Calculated properties

amorphous In-Ga-Zn oxide (In:Ga:Zn = 3:2:1), O atom (neighbours In at 2.02 Å (which has 4 O), In at 2.09 Å (5 O), In at 2.16 Å (5 O); 2.61 Å from the defect) at an O vacancy (charge 0; the missing O was bonded to 1 In, 1 Ga and 1 Zn; nearest metals Zn at 1.6 Å, Ga at 1.6 Å, In at 2.2 Å, Ga at 3.2 Å and Ga at 3.7 Å), 1 eV broadening, energy scale calibrated to ZnO's measured peak by r2SCAN with half a core hole (remark: not checked against measurements; a learned potential made the glass) => peak cross-section of the O K-edge absorption (1st of 2 peaks) 0.84 Mb, peak cross-section of the O K-edge absorption (2nd of 2 peaks) 0.84 Mb
amorphous In-Zn-O with In:Zn = 5:1, O atom (neighbours In at 2.09 Å (which has 5 O), In at 2.10 Å (6 O), In at 2.13 Å (5 O)), non-defective cell, melt-quench realization 6, spectrum broadened by 1 eV, photon energies calibrated using the experimental ZnO peak by r2SCAN with a full core hole (remark: not checked against measurements; a learned potential made the glass) => peak cross-section of the O K-edge absorption (1st of 3 peaks) 1.05 Mb, peak cross-section of the O K-edge absorption (2nd of 3 peaks) 0.66 Mb, peak cross-section of the O K-edge absorption (3rd of 3 peaks) 0.69 Mb
amorphous In-Ga-O with In:Ga = 1:5, O atom (neighbours Ga at 1.86 Å (which has 5 O), Ga at 1.89 Å (3 O), In at 2.11 Å (5 O); 2.44 Å from the defect) at an O vacancy (charge 0; the missing O was bonded to 3 Ga; nearest metals Ga at 1.4 Å, Ga at 1.6 Å, Ga at 2.8 Å, Ga at 3.2 Å and Ga at 3.4 Å), 1 eV line broadening, absolute energy scale set by the measured peak of ZnO by LAK with a full core hole on r2SCAN geometries (remark: not checked against measurements; a learned potential made the glass) => peak cross-section of the O K-edge absorption (1st of 2 peaks) 1.12 Mb, peak cross-section of the O K-edge absorption (2nd of 2 peaks) 0.67 Mb
amorphous In-Zn-O with In:Zn = 2:1, O atom (neighbours Zn at 1.98 Å (which has 4 O), In at 2.16 Å (6 O), In at 2.19 Å (6 O), In at 2.30 Å (6 O)), non-defective cell, melt-quench realization 6, spectrum broadened by 1 eV, photon energies calibrated using the experimental ZnO peak by LAK with a full core hole on r2SCAN geometries (remark: not checked against measurements; a learned potential made the glass) => peak cross-section of the O K-edge absorption (1st of 4 peaks) 1.14 Mb, peak cross-section of the O K-edge absorption (2nd of 4 peaks) 0.67 Mb, peak cross-section of the O K-edge absorption (3rd of 4 peaks) 0.68 Mb, peak cross-section of the O K-edge absorption (4th of 4 peaks) 0.35 Mb
amorphous InGaZnO4 quenched at 270 K/ps, O atom (neighbours Zn at 1.98 Å (which has 6 O), Zn at 2.00 Å (4 O), In at 2.17 Å (5 O), In at 2.18 Å (6 O)), non-defective cell, melt-quench realization 7, spectrum broadened by 1 eV, photon energies calibrated using the experimental ZnO peak by r2SCAN with a full core hole (remark: not checked against measurements; a learned potential made the glass) => peak cross-section of the O K-edge absorption (1st of 3 peaks) 1.11 Mb, peak cross-section of the O K-edge absorption (2nd of 3 peaks) 0.54 Mb, peak cross-section of the O K-edge absorption (3rd of 3 peaks) 0.37 Mb
amorphous In-Zn-O with In:Zn = 1:2, O atom (neighbours Zn at 1.95 Å (which has 4 O), Zn at 1.96 Å (4 O), In at 2.09 Å (5 O), Zn at 2.14 Å (4 O)), non-defective cell, melt-quench realization 7, spectrum broadened by 1 eV, photon energies calibrated using the experimental ZnO peak by r2SCAN with a full core hole (remark: not checked against measurements; a learned potential made the glass) => peak cross-section of the O K-edge absorption (1st of 3 peaks) 0.90 Mb, peak cross-section of the O K-edge absorption (2nd of 3 peaks) 0.90 Mb, peak cross-section of the O K-edge absorption (3rd of 3 peaks) 0.90 Mb
amorphous InGaZnO_x (In/Ga/Zn molar ratio 1/4/1), O atom (neighbours Ga at 1.83 Å (which has 4 O), Ga at 1.90 Å (5 O), Zn at 2.20 Å (5 O)), defect-free melt-quenched model 4, after rearrangement to a lower-energy configuration, 1 eV broadening, energies calibrated against the measured peak of ZnO by LAK with a full core hole on r2SCAN geometries (remark: not checked against measurements; a learned potential made the glass) => peak cross-section of the O K-edge absorption (1st of 2 peaks) 1.44 Mb, peak cross-section of the O K-edge absorption (2nd of 2 peaks) 0.59 Mb
amorphous In-Ga-O with In:Ga = 3:1, O atom (neighbours Ga at 1.97 Å (which has 5 O), Ga at 2.05 Å (6 O), In at 2.33 Å (6 O), In at 2.33 Å (6 O)), non-defective cell, melt-quench realization 6, spectrum broadened by 1 eV, photon energies calibrated using the experimental ZnO peak by r2SCAN with half a core hole (remark: not checked against measurements; a learned potential made the glass) => peak cross-section of the O K-edge absorption (1st of 2 peaks) 1.01 Mb, peak cross-section of the O K-edge absorption (2nd of 2 peaks) 0.99 Mb